| crystal | space group | system | theory | remark | result |
|---|---|---|---|---|---|
| reaction NH₃* + F* → NH₂* + HF* on the Co/Si-terminated CoSi₂(110) surface | - | - | harmonic transition-state theory on RPBE//rev-vdW-DF2 | - | log10 of the forward rate constant in s⁻¹ (200 °C, per site at unit coverages) -1.8; log10 of the forward rate constant in s⁻¹ (300 °C, per site at unit coverages) 0.7; log10 of the forward rate constant in s⁻¹ (400 °C, per site at unit coverages) 2.5; log10 of the backward rate constant in s⁻¹ (300 °C, per site at unit coverages) 7.7 |
| amorphous In-Zn oxide (In:Zn = 5:1) | - | In atom (bonded to 6 O at 2.10 to 2.22 Å), defect-free, quenched sample 3 | r2SCAN with semicore states | such values missed their lab check, which had only other elements; a learned potential made the glass | quadrupole coupling C_Q of ¹¹⁵In -158 MHz |
| (Al,W)-codoped HfO₂ in the non-polar Pbcn phase, with Al on 6.25% and W on 3.12% of cation sites | - | stress-free, one quasi-random Hf29Al2WO64 cell | r2SCAN+rVV10 | not checked against measurements | energy relative to the polar Pca21 phase 25.2 meV per formula unit |
| PtAl | No. 198 | free-standing 0.73 nm thick (100) film, 6 atomic layers, both faces Al/Pt-terminated and cut 0.92 Å above the next Al/Pt layer, with 4.2 F atoms/nm² adsorbed in an ordered layer on the top face | PBEsol on rescaled r2SCAN geometries | this method missed its lab check on elements' work functions | work function (mean of the top and bottom faces) 5.59 eV |
| Mo(C6H6)2 adsorbed on Si-terminated tetragonal MoSi2(112) precovered with 4.8 H per nm² | - | 1.65 nm² cell | optB88-vdW//rev-vdW-DF2 | the same calculation in rev-vdW-DF2 missed its lab check on clean surfaces | adsorption energy (negative if bound) -1.25 eV; change in adsorption energy from the clean surface (positive if weaker) -0.10 eV |
| La substituting for W in amorphous W₂C | - | mean over sites | RPBE on r2SCAN geometries | not checked against measurements; a learned potential made the glass; some hops differ from the host atom's; only 2 sites gave a value; sites were chosen for an easy hop of the host's atom | binding energy to a neighbouring W vacancy (positive if they attract) 1.52 eV |
| amorphous Ga₂O₃ (a-Ga₂O₃) | - | O atom (bonded to 3 Ga; 3.66 Å from the defect) at an O vacancy holding two H (charge +2; as one H on metal and a hydroxyl; the missing O was bonded to 3 Ga; nearest metals Ga at 1.7 Å, Ga at 2.1 Å, Ga at 2.9 Å, Ga at 3.3 Å and Ga at 3.4 Å) | DFT (r2SCAN) | such values missed their lab check; a learned potential made the glass | quadrupole coupling C_Q of ¹⁷O 7.09 MHz; field-gradient asymmetry η 0.16 |
| CH₃CH₂O adsorbate on Ir(111) with a preadsorbed Me-amd density of 2.5 nm⁻² | - | 1.61 nm² cell, Me-amd: N,N'-dimethylacetamidinate | r2SCAN+rVV10//rev-vdW-DF2 | the same calculation in rev-vdW-DF2 missed its lab check on clean surfaces | formation energy (against CH4(g), H2O(g) and H2(g)) 1.61 eV |
| Ca- and Ta-codoped o-ZrO₂ (Pca2₁), Ca at 6.25% and Ta at 12.5% of the cation sublattice | - | stress-free, one quasi-random Zr26Ta4Ca2O64 cell, single domain, axis 1 the long one and 3 along the polarization as counted from fluorite | hybrid DFT (HSE06) | not checked against measurements | elastic constant C11 298 GPa; elastic constant C22 384 GPa; elastic constant C33 384 GPa; elastic constant C23 127 GPa; elastic constant C13 89 GPa; elastic constant C12 115 GPa |
| Pd segregated to the coincidence interface between Cu(111) and C-terminated 3C-SiC(1̄1̄1̄) | - | one solute atom per 0.72 nm², matched at 13:9 surface cells, rotated by 13.9°, SiC strained by -1.4% and -1.4% | DFT (r2SCAN) | not checked against measurements; an idealized interface, with no sites tried inside the SiC | segregation energy from a substitutional site in bulk Cu (negative if bound) (most stable site) 0.01 eV |
| bare Co(0001) | - | band of the symmetric Co-F stretch of F bonded to two Co and Mo (mixed with the Mo-F stretch of F bonded to two Co and Mo; 2 modes per cell) at the reacting site after the step MoF6 → MoF5* + F*, 0.8 nm² cell | r2SCAN+rVV10 | such values missed their lab check in r2SCAN+rVV10; the product may have lower forms | harmonic wavenumber (intensity-weighted mean) 364 cm-1 |
| BN | No. 216 | beryllium incorporated on the boron sublattice next to carbon incorporated on the nitrogen sublattice, in its lowest form at each charge | hybrid DFT (HSE06) | not checked against measurements | transition level above the valence band top at a hydrostatic volume change of -1.5% (0/-1) 1.426 eV; transition level above the valence band top at a hydrostatic volume change of +1.5% (0/-1) 1.437 eV; transition level above the valence band top at -2% biaxial strain in the (001) plane in the most favourable orientation (0/-1) 1.343 eV; transition level above the valence band top at +2% biaxial strain in the (001) plane in the most favourable orientation (0/-1) 1.278 eV; transition level above the valence band top at -1% strain under uniaxial stress along [110] in the most favourable orientation (0/-1) 1.392 eV; transition level above the valence band top at +1% strain under uniaxial stress along [110] in the most favourable orientation (0/-1) 1.394 eV |